Computed values

The (11-20) facet of ordered Mg0.25Cd0.25Zn0.5S (No. 156) (t_film = 9.8 Å) was studied in HSE06@PBE, where its calculated E_gap equals 3.36 eV.

A slab model of the (001) surface of dibarium stannate (~13 Å thick, outermost Ba replaced by Pb) was studied in r2SCAN, where its calculated E_gap equals 2.83 eV.

Within HSE06@PBE, the (0001) facet of CaMg2Bi2 (No. 164) (t_film = 22.8 Å) is found to have a calculated E_gap of 1.24 eV.

Within HSE06@PBE, InGaSe2 (R3m) (remark: doubtful: the step to a band edge, which was taken from another method's bands, may not hold here) is found to have a calculated E_gap of 0.74 eV.

ordered ZnTe0.5Se0.5 (No. 5) was studied in PBE0@PBE, where its calculated E_gap equals 2.58 eV. Measurements on ZnTe0.5Se0.5 (alloy, F-43m) find a band gap of 2.3 eV.

A sheet of SnPb3O4 was studied in PBEsol, where its calculated E_gap equals 2.44 eV.

Within PBE0@PBE, Y2CaSe4 (No. 227) is found to have a calculated E_gap of 3.85 eV.

Within PBEsol, InAlN2 (P3m1) is found to have a calculated E_gap of 0.81 eV. Experiment gives Al0.5In0.5N (alloy, wurtzite, P63mc) an optical gap of 2.56 eV (film, sputtered on sapphire, degenerate n-type 10^20-10^21 cm-3, Burstein-Moss shifted).

The (1 1 0) facet of lithium metagallate (No. 123) (t_film = 4.2 Å) was studied in PBE+D3(BJ), where its calculated E_gap equals 1.20 eV. Measurements on bulk LiGaO2 (orthorhombic, Pna21) find a band gap of 5.6 eV.

Within WC, NiPt3GeSi3 (No. 6) is found to have a calculated E_gap of 0.00 eV.

The (10-10) facet of delafossite copper indium oxide (No. 166) (t_film = 3.9 Å) was studied in revPBE+D3(BJ), where its calculated E_gap equals 0.00 eV.

Within PBE, Pb3SSeTe (No. 156) is found to have a calculated E_gap of 0.42 eV.